At the GGA-PBEsol level, InAl3P2AsSb (Pmm2) (remark: doubtful) shows a hole mass (harmonic mean over directions) of 0.227 m_e.
According to AM05, the (010) FeCrTe2 surface (Imm2) (t_film = 17.1 Å) has a net magnetic moment of 1.66 μB per atom.
At the r²SCAN+D3(BJ) level, a neutral S-on-Mo antisite defect (next to 6 Se) in MoSeS (P-3m1) (36-atom supercell) shows a mean outward shift of the defect site's first shell of neighbours of 0.132 Å and a largest shift of a host atom of 0.230 Å.
At the GGA-PBEsol level, substitutional Pd on the Pt site (site 4 of 4) in Pt4TiZr3Si4 (Pm) (1 of 8 replaced) (remark: doubtful: the average over energy may be far from the value at the Fermi level itself, and can even change the other way) shows a density of states within about 0.4 eV of the Fermi level of 0.339 states/eV per atom.